Computed values

r²SCAN+rVV10 gives the band of the rock of CH3 bonded to O (6 modes per cell) at the reacting site before the step O-Hf(OMe)3* + H2O → O-Hf(OH)(OMe)2* + MeOH (earlier: Hf(OMe)4 monomer binds at O-H and loses OMe as MeOH) on (101)-oriented alpha-cristobalite SiO2 with 4.9 Q3 Si-OH surface sites per nm² (1.6 nm² per periodic cell) (remark: such values missed their lab check in r2SCAN+rVV10) an intensity-weighted average harmonic wavenumber of 1180 1/cm and a harmonic wavenumber ν̃ of the deuterated analogue (D instead of H) of 913 1/cm.